antifluorite Rb2S (space group Fm-3m, No. 225) | r2SCAN+D4 | lattice constant a 7.745 Å; vs measured: a = 7.65 Å (antifluorite)
Li3N (space group P6/mmm) | vdW-DF2 | lattice constant a 3.648 Å | lattice constant c 3.876 Å; vs measured: a = 3.665, c = 3.89 Å (Li3N type, hP4)